First-principles data

Within PBE, a (11-20)-oriented slab of MgAl (approximately 9 Å thick, {110} in cubic notation, with lead replacing the outermost magnesium) (remark: doubtful) is found to have a density of electronic states g(E) within roughly 0.2 eV on either side of the Fermi level of 0.415 states/eV per atom.
the TaNbN<sub>2</sub>(10-10) surface (P-3m1) (thickness t = 10.0 Å) was studied in PBEsol, where its density of electronic states g(E) within roughly 0.2 eV on either side of the Fermi level equals 0.377 states/eV per atom.
Within PBE, the Mo(111) surface (Im-3m) (thickness t = 9.9 Å) is found to have a density of electronic states g(E) within roughly 0.2 eV on either side of the Fermi level of 0.744 states/eV per atom.
the Zr<sub>2</sub>Ni(101) surface (I4/mcm) (thickness t = 4.0 Å) was studied in PBEsol, where its density of electronic states g(E) within roughly 0.2 eV on either side of the Fermi level equals 1.206 states/eV per atom.
umangite (Cu<sub>3</sub>Se<sub>2</sub>) was studied in optB88-vdW, where its density of electronic states g(E) within roughly 0.2 eV on either side of the Fermi level equals 0.848 states/eV per atom.
Within PBEsol, the PdNiSi(10-10) surface (P-62m) (thickness t = 10.6 Å) is found to have a density of electronic states g(E) within roughly 0.2 eV on either side of the Fermi level of 0.331 states/eV per atom.
Within LDA, a sheet of HfZrTi2Se8 (P2/m) (1 layer) (remark: doubtful) is found to have a density of electronic states g(E) within roughly 0.2 eV on either side of the Fermi level of 0.172 states/eV per atom.
the cubic ZrC(001) surface (thickness t = 9.3 Å) was studied in r2SCAN, where its density of electronic states g(E) within roughly 0.2 eV on either side of the Fermi level equals 0.141 states/eV per atom.
A (110) film of CoTi (about 8 Å thick, with Al for the outermost Ti) was studied in PBE, where its density of electronic states g(E) within roughly 0.2 eV on either side of the Fermi level equals 0.742 states/eV per atom, its spin polarization near the Fermi level equals -9.86 % and its largest on-site spin moment equals 0.575 μ_B.
Within PBE, Ti<sub>3</sub>Sn (Cmcm) is found to have a density of electronic states g(E) within roughly 0.2 eV on either side of the Fermi level of 0.934 states/eV per atom.
Within r2SCAN, the (001) surface of rock-salt ScS (Fm-3m) (12.9 Å film) is found to have a density of electronic states g(E) within roughly 0.2 eV on either side of the Fermi level of 0.492 states/eV per atom.
The (0001) surface of FeRu3 (P63/mmc) (10.4 Å film) was studied in LDA (remark: doubtful), where its density of electronic states g(E) within roughly 0.2 eV on either side of the Fermi level equals 1.318 states/eV per atom.
Within PBEsol, FeCoB<sub>2</sub> (Pmc2<sub>1</sub>) is found to have a density of electronic states g(E) within roughly 0.2 eV on either side of the Fermi level of 0.577 states/eV per atom, a spin polarization near the Fermi level of -63.11 % and a largest on-site spin moment of 1.030 μ_B.
Within r2SCAN, the BaHg(110) surface (Pm-3m) (thickness t = 17.3 Å) is found to have a density of electronic states g(E) within roughly 0.2 eV on either side of the Fermi level of 0.815 states/eV per atom.
Within PBEsol, the (110) surface of Ru2FeSi (Fm-3m) (4.2 Å film) is found to have a density of electronic states g(E) within roughly 0.2 eV on either side of the Fermi level of 1.349 states/eV per atom, a spin polarization near the Fermi level of 26.70 % and a largest on-site spin moment of 2.858 μ_B.
Within PBE, the TiTaC<sub>2</sub>(10-10) surface (R-3m) (thickness t = 4.5 Å) is found to have a density of electronic states g(E) within roughly 0.2 eV on either side of the Fermi level of 0.705 states/eV per atom.
Within PBE+SOC, the beta-LiPb(110) surface (Pm-3m) (thickness t = 7.6 Å) (remark: doubtful) is found to have a density of electronic states g(E) within roughly 0.2 eV on either side of the Fermi level of 0.350 states/eV per atom.
Within LDA, the Co<sub>2</sub>B(101) surface (I4/mcm) (thickness t = 4.8 Å) is found to have a density of electronic states g(E) within roughly 0.2 eV on either side of the Fermi level of 1.284 states/eV per atom, a spin polarization near the Fermi level of -69.76 % and a largest on-site spin moment of 1.080 μ_B.
Within PBE, AgCo<sub>3</sub> (Pm-3m) is found to have a density of electronic states g(E) within roughly 0.2 eV on either side of the Fermi level of 1.162 states/eV per atom, a Fermi velocity averaged over the Fermi surface of 2.965 10⁵ m/s, a spin polarization near the Fermi level of -75.25 % and a largest on-site spin moment of 1.766 μ_B.
Within LDA, an isolated sheet of YBr (P-3m1) (3-layer) is found to have a density of electronic states g(E) within roughly 0.2 eV on either side of the Fermi level of 1.376 states/eV per atom.
Within PBEsol, the Si<sub>2</sub>CGe(11-20) surface (P3m1) (thickness t = 5.2 Å) is found to have a density of electronic states g(E) within roughly 0.2 eV on either side of the Fermi level of 0.212 states/eV per atom.
Within revPBE+D3(BJ), the (110) surface of rock-salt InN (Fm-3m) (6.6 Å film) is found to have a density of electronic states g(E) within roughly 0.2 eV on either side of the Fermi level of 0.186 states/eV per atom.
NiAs-type VP (P6<sub>3</sub>/mmc) was studied in PW91, where its density of electronic states g(E) within roughly 0.2 eV on either side of the Fermi level equals 0.613 states/eV per atom.
An isolated sheet of La<sub>2</sub>PI<sub>2</sub> (P-3m1) (2-layer) was studied in optB88-vdW, where its density of electronic states g(E) within roughly 0.2 eV on either side of the Fermi level equals 0.359 states/eV per atom.
An isolated sheet of 1T-NbS<sub>2</sub> (1 layer thick) was studied in PBE+D3(BJ), where its density of electronic states g(E) within roughly 0.2 eV on either side of the Fermi level equals 0.601 states/eV per atom.
Within PBE+D3(BJ), the NaAlSi(100) surface (P4/nmm) (thickness t = 16.4 Å) is found to have a density of electronic states g(E) within roughly 0.2 eV on either side of the Fermi level of 0.088 states/eV per atom.
hexagonal close-packed Re was studied in WC, where its density of electronic states g(E) within roughly 0.2 eV on either side of the Fermi level equals 0.809 states/eV per atom.
WMoVS<sub>6</sub> (Cm) was studied in LDA, where its density of electronic states g(E) within roughly 0.2 eV on either side of the Fermi level equals 0.368 states/eV per atom.
Within vdW-DF-cx, the orthorhombic NiGe(010) surface (Pnma) (thickness t = 6.9 Å) is found to have a density of electronic states g(E) within roughly 0.2 eV on either side of the Fermi level of 0.496 states/eV per atom.
A sheet of NiBNBi (P4/nmm) (1 layer) was studied in LDA (remark: doubtful: the k-mesh, or the interpolation on it, may be too coarse), where its density of electronic states g(E) within roughly 0.2 eV on either side of the Fermi level equals 0.255 states/eV per atom.
The (010) surface of VCoSi (Pnma) (5.3 Å film) was studied in PBEsol, where its density of electronic states g(E) within roughly 0.2 eV on either side of the Fermi level equals 1.441 states/eV per atom.
the TiGeSi(110) surface (Fdd2) (thickness t = 10.6 Å) was studied in PBEsol, where its density of electronic states g(E) within roughly 0.2 eV on either side of the Fermi level equals 0.503 states/eV per atom.